First-principles data

Within PBEsol, Be$_2$CuGaTe$_4$ (No. 121) is found to have a mean atomic volume of 24.4 Å³ per atom. NbRe$_2$S$_3$Se$_3$ (No. 156) was studied in rev-vdW-DF2, where its electronic DOS in a window of about ±0.2 eV centered on the Fermi energy equals 0.944 states/eV per atom. Within HSE06+D3, BrH$_3$Pb (No. 36) (at 7.5 gigapascals) is found to have a CBM effective mass of 0.26 mₑ. Within LDA, AgCaITe (No. 166) is found to have a CBM effective mass of 0.26 mₑ. Within r2SCAN, Ba$_3$Cu$_4$O$_8$Sr (No. 8) (+1% biaxial strain parallel to (010)) is found to have a mean atomic volume of 16.2 Å³ per atom. When CdS (wurtzite, P63mc) is measured, the electron mass is 0.21 m_e (300 K). cadmium monosulfide (CdS) (No. 156) was studied in SG4, where its CBM effective mass equals 0.12 mₑ. C$_3$Ta$_2$ (No. 63) (in the Ta$_2$B$_3$ lattice) was studied in PBEsol, where its electronic DOS in a window of about ±0.2 eV centered on the Fermi energy equals 0.361 states/eV per atom. Within r2SCAN, Ag$_2$BaP$_2$Sr (No. 164) is found to have an enthalpy of formation of -0.89 eV atom⁻¹.